Simulation summary

According to r2SCAN meta-GGA, trigonal NbTa<sub>4</sub>Ti in #164 has a mean atoms-in-molecules (AIM) basin volume for Ti of 11.2 Å³, a mean atoms-in-molecules (AIM) basin volume for Ta of 19.5 Å³ and a mean atoms-in-molecules (AIM) basin volume for Nb of 17.9 Å³.
At the r2SCAN meta-GGA level, orthorhombic Cu<sub>2</sub>NaS<sub>4</sub>Ta in #40 shows a mean atoms-in-molecules (AIM) basin volume for Na of 11.0 Å³, a mean atoms-in-molecules (AIM) basin volume for Cu of 13.9 Å³, a mean atoms-in-molecules (AIM) basin volume for Ta of 14.1 Å³ and a mean atoms-in-molecules (AIM) basin volume for S of 32.8 Å³.
According to r2SCAN meta-GGA, tetragonal IrRh<sub>4</sub> in #87 has a mean atoms-in-molecules (AIM) basin volume for Rh of 13.4 Å³ and a mean atoms-in-molecules (AIM) basin volume for Ir of 15.2 Å³.
At the r2SCAN meta-GGA level, MgAu2 in Cmcm shows a mean atoms-in-molecules (AIM) basin volume for Mg of 5.6 Å³ and a mean atoms-in-molecules (AIM) basin volume for Au of 23.4 Å³.
At the r2SCAN+rVV10 level, trigonal AgBr<sub>6</sub>HgPa in #163 shows a mean atoms-in-molecules (AIM) basin volume for Ag of 19.5 Å³, a mean atoms-in-molecules (AIM) basin volume for Hg of 43.0 Å³, a mean atoms-in-molecules (AIM) basin volume for Pa of 18.9 Å³ and a mean atoms-in-molecules (AIM) basin volume for Br of 36.5 Å³.
At the r2SCAN meta-GGA level, monoclinic FeMo<sub>3</sub>Nb<sub>6</sub> in #11 shows a mean atoms-in-molecules (AIM) basin volume for Nb of 15.8 Å³, a mean atoms-in-molecules (AIM) basin volume for Mo of 18.4 Å³ and a mean atoms-in-molecules (AIM) basin volume for Fe of 15.6 Å³.
According to r2SCAN meta-GGA, Nb2PdAu in P4/mmm has a mean atoms-in-molecules (AIM) basin volume for Nb of 14.5 Å³, a mean atoms-in-molecules (AIM) basin volume for Pd of 17.4 Å³ and a mean atoms-in-molecules (AIM) basin volume for Au of 20.1 Å³.
At the r2SCAN meta-GGA level, monoclinic Mg<sub>2</sub>MnN<sub>2</sub> in #12 shows a mean atoms-in-molecules (AIM) basin volume for Mg of 5.1 Å³, a mean atoms-in-molecules (AIM) basin volume for Mn of 16.5 Å³ and a mean atoms-in-molecules (AIM) basin volume for N of 16.2 Å³.